{"compound": "In-Ga-Zn oxide (amorphous, 2:3:1 metal atomic ratio)", "system": "O atom (bonded to 4 In; 3.06 Å from the defect) at an O vacancy holding one H (charge +1; as H on metal; the missing O was bonded to 1 In, 2 Ga and 1 Zn; nearest metals Ga at 1.8 Å, Zn at 2.2 Å, In at 2.4 Å, Ga at 3.1 Å and Zn at 3.5 Å)", "method": "LAK on r²SCAN geometries", "remark": "such values missed their lab check; a learned potential made the glass; includes a lasting rearrangement of the glass", "¹⁷O C_Q [MHz]": 1.16}